formula	case	method	remark	thermodynamic transition level (+1/-1) with respect to the valence band maximum of orthorhombic HfO<sub>2</sub> [eV]
interstitial H near the interface of orthorhombic HfO2(100) on amorphous Al2O3	3.6 Å into the amorphous Al2O3 from interface 1, bonded to 1 O at charge +1, bonded to 2 Al at charge -1	HISS	one site in one model; includes a wider rearrangement of the stack; the same calculation in HSE06 missed its lab check	4.68